DFT results

TaMoSe4 [P-6m2]; vdW-DF-cx; density of states within about 0.2 eV of the Fermi level 0.447 states/eV per atom
B2 CdAu, +0.5% biaxial strain in the (110) plane; WC; density of states within about 0.2 eV of the Fermi level 0.250 states/eV per atom; mean Fermi velocity 15.03 10⁵ m/s